Calculations on free carriers (electrons) in InSiTe3 [P-31m, No. 162] with r2SCAN with spin–orbit coupling (remark: The undoped crystal's own electrons and holes change the coefficient by 10 μV/K or more up to 10¹⁸ per cm³ at 600 K and up to 10¹⁹ at 900 K, and the second set's often at heavier doping and lower temperature too. Those values hang on the gap, and on giving electrons and holes the same relaxation time. r2SCAN usually makes a gap too narrow. HSE06 gives these bands a gap of 0.81 eV) yield an absolute Seebeck coefficient S(T = 600 K) at doping level N = 1e+18 cm⁻³ of -517 μV K⁻¹, an absolute Seebeck coefficient S(T = 600 K) at doping level N = 1e+19 cm⁻³ of -371 μV K⁻¹, an absolute Seebeck coefficient S(T = 600 K) at doping level N = 1e+20 cm⁻³ of -186 μV K⁻¹ and an absolute Seebeck coefficient S(T = 600 K) at doping level N = 1e+21 cm⁻³ of -60 μV K⁻¹.

With HSE06 with spin–orbit coupling, we obtain for free carriers (electrons) in LiOH·H2O [C2/m, No. 12] a largest ratio of power factor to scattering time at 300 K of 3.1 ×10¹⁰ W/(m K² s), a largest ratio of power factor to scattering time at 600 K of 8.7 ×10¹⁰ W/(m K² s) and a largest ratio of power factor to scattering time at 900 K of 16 ×10¹⁰ W/(m K² s).

With r2SCAN+rVV10, we obtain for hexagonal AmI3 (300 K) a third-order force as a percentage of the second-order force for classical thermal displacements of 25, a percent of heat-carrying phonon scattering due to four-phonon processes of 21 and a percent of lattice heat conduction due to interband phonon tunneling of 17.

Calculations on δ-YH2 [Fm-3m, No. 225] with r²SCAN yield an electron-phonon coupling strength of 0.30, a relative contribution of the three lowest phonon branches to λ of 77 %, a superconducting transition temperature of 0.00 K, a superconducting critical temperature Tc (anisotropic calculation) of 0.00 K, a γ (with electron-phonon mass enhancement) of 2.0 mJ/(K² mol of formula units) and an electronic density of states N(EF) for both spin directions of 0.22 per eV per atom.

Calculations on chalcopyrite SnCdP2 (300 K) with r2SCAN+rVV10 yield a phononic part of the thermal conductivity of 17 W/(m·K), an isotopically pure lattice thermal conductivity of 17 W/(m·K), a lattice thermal conductivity at a grain size of 100 nm of 5.6 W/(m·K), a phonon thermal diffusivity Dph of 11 mm²/s, a CV/V of 1.49 MJ/(m³ K) and a heat-capacity-weighted relative anharmonic linewidth (% of phonon frequency) of 0.48. In experiments on SnCdP2 (I-42d), the thermal conductivity is 14 W/(m K) (chalcopyrite, 300 K).

With HSE06, we obtain for Ga2Rb2P2S9 [Pmn2_1, No. 31] an electronic dielectric constant of 3.79, an index of refraction (n) of 1.95, a refractive index anisotropy (Δn) of 0.034, a below-gap reflectance of 0.103 and an αel of 46.4 Å³ per formula unit.

Calculations on free carriers (electrons) in CdCu2GeS4 [I-42m, No. 121] with HSE06 with spin–orbit coupling yield an absolute Seebeck coefficient S(T = 600 K) at doping level N = 1e+18 cm⁻³ of -368 μV K⁻¹, an absolute Seebeck coefficient S(T = 600 K) at doping level N = 1e+19 cm⁻³ of -184 μV K⁻¹ and an absolute Seebeck coefficient S(T = 600 K) at doping level N = 1e+20 cm⁻³ of -64 μV K⁻¹.

Calculations on Sr5Rh14B10 [Fmmm] with GGA-PBEsol yield a superconducting transition temperature for μ* = 0.10 of 0.00 K and a superconducting transition temperature for μ* = 0.16 of 0.00 K.

With r²SCAN, we obtain for RuSbAs [Pmn21] (at 600 K) a lattice contribution to the thermal conductivity parallel to a of 13 W/(m·K), a κL along b of 10 W/(m·K) and a lattice part of the thermal conductivity along c of 11 W/(m·K).

Calculations on AlCuGeS4 [I-4, No. 82] with r²SCAN yield a vibrational frequency with the highest IR intensity of 429 cm^-1, an integrated intensity of the strongest infrared absorption band of 843 km/mol, a total infrared intensity of 2260 km/mol and a highest polar longitudinal optical phonon frequency of 468 cm^-1.

With HSE06 with spin–orbit coupling, we obtain for electrons in LaMg2NbN4 [Pmn21] an absolute Seebeck coefficient S(T = 300 K) at doping level N = 1e+18 cm⁻³ of -441 μV K⁻¹, an absolute Seebeck coefficient S(T = 300 K) at doping level N = 1e+19 cm⁻³ of -248 μV K⁻¹, an absolute Seebeck coefficient S(T = 300 K) at doping level N = 1e+20 cm⁻³ of -87 μV K⁻¹ and an absolute Seebeck coefficient S(T = 300 K) at doping level N = 1e+21 cm⁻³ of -49 μV K⁻¹.

With HSE06 with spin–orbit coupling, we obtain for holes in CuNa5O2S [P4/mmm, No. 123] a largest ratio of power factor to scattering time at 300 K of 13 ×10¹⁰ W/(m K² s), a largest ratio of power factor to scattering time at 600 K of 22 ×10¹⁰ W/(m K² s) and a largest ratio of power factor to scattering time at 900 K of 25 ×10¹⁰ W/(m K² s).